Calculated properties

chalcopyrite MgGeSb<sub>2</sub>(111) surface was studied in r²SCAN+rVV10 (remark: may be polar), where its E<sub>surf</sub> equals 0.7 J m-2.
Within the study of a defect (r²SCAN+rVV10, along one configuration coordinate), a Ru dopant on a Ta site in orthorhombic Ba<sub>3</sub>TaAs<sub>3</sub>O (Pnma) is found to have a defect luminescence FWHM at room temperature of 0.28 eV and a Huang-Rhys factor of the defect of 7.1.
Within r2SCAN meta-GGA, kesterite Cu<sub>2</sub>BeSnSe<sub>4</sub> is found to have a calculated E<sub>g</sub>^dir of 0.48 eV.
Within r²SCAN+D4, the (011) surface of PtC8S4F12 (P21/c) is found to have a VBM depth below vacuum of 7.0 eV.
Within r²SCAN+rVV10, YMg4Pd (Pmma) is found to have an elastic shear modulus of 27 GPa and a modulus of elasticity in tension of 69 GPa.
Within r2SCAN meta-GGA, cubic ZrPdSn(111) surface (F-43m) is found to have an E<sub>surf</sub> of 1.7 J m-2.
orthorhombic Zr<sub>4</sub>C<sub>3</sub>O(201) surface (Cmmm) was studied in r2SCAN meta-GGA, where its E<sub>surf</sub> equals 1.6 J m-2.
rhombohedral MnNi<sub>4</sub>Zn<sub>3</sub> (R-3m) was studied in r2SCAN meta-GGA, where its net magnetization equals 0.7 μ_B/atom.
tetragonal PdAg (P4/nmm) was studied in r2SCAN meta-GGA, where its net magnetization equals 0.0 μ_B/atom.
Within HSE06 hybrid DFT, cubic CoZr<sub>6</sub>Cl<sub>15</sub> (Im-3m) is found to have a calculated E<sub>g</sub>^dir of 1.82 eV and a calculated band gap including spin-orbit coupling of 1.79 eV.
tetragonal lead diselenide (PbSe<sub>2</sub>) (I4/mcm) was studied in GGA-PBEsol, where its ΔH<sub>f</sub> equals -0.3 eV per atom.
Within derived from HSE06, and from the study of doping limits (r²SCAN, against HSE06's band edges), tetragonal MgIn<sub>2</sub>GeN<sub>4</sub> (I-42m) is found to have a separation of the n-type and p-type Fermi-level pinning energies of 1.83 eV.
Within r2SCAN meta-GGA, tetragonal Mn<sub>6</sub>FeSnN<sub>2</sub>(001) surface (P4/mmm) (remark: on the Mn2N side of (001), next to Fe and Mn) is found to have an adsorption energy ΔE<sub>ads</sub> of H<sub>2</sub> dissociated into neighboring fragments, calculated with r2SCAN of -0.44 eV.
tetragonal Rb<sub>4</sub>SeBr<sub>2</sub> (I4<sub>1</sub>/amd) was studied in DD-r²SCANH with spin-orbit coupling, where its DD-r2SCANH minimum direct gap minus fundamental gap equals 0.02 eV.
Within the study of adsorption in HSE06 (starting from r²SCAN's structures), orthorhombic Nb<sub>3</sub>GaC(130) surface (Cmcm) is found to have an adsorption energy E<sub>ads</sub> of H at the HSE06 level of -1.48 eV, an adsorption energy E<sub>ads</sub> of Cl at the HSE06 level of -2.62 eV and an E<sub>ads</sub>(H) − E<sub>ads</sub>(Cl) (HSE06) of 1.14 eV.
Within r2SCAN meta-GGA, tetragonal Mn<sub>2</sub>Si (I4/mmm) is found to have an energy cost of the most favourable interchange of two atoms of different species of 0.55 eV.